Simulation summary

Mg4Pt2AgAu (R-3m) was studied in r²SCAN, where its zz component of the Ag electric-field-gradient tensor in its principal axis system equals 0.23 ×10²¹ V/m² and its ηQ(Ag) equals 0.00.